{"formula": "HfGe2SiO8", "sg": "Pm, monoclinic", "xc": "MACE-MPA-0 (machine-learned potential)", "remark": "without LO-TO splitting", "top optical phonon [cm⁻¹]": 831}
{"formula": "NaLaHf2O6", "sg": "P4/mmm, tetragonal", "xc": "MACE-MPA-0 (machine-learned potential)", "remark": "without LO-TO splitting", "top optical phonon [cm⁻¹]": 789}